Computed values

HSE gives Al2 As5 B1 Ga2 in R3m an atomic volume of 21 Å^3/atom.
DFT-LDA gives AgBC4N4 in P-43m an average high-frequency dielectric constant of 2.530, a long-wavelength refractive index n_∞ averaged over polarisation directions of 1.591 and a birefringence (n_e − n_o) of 0.000.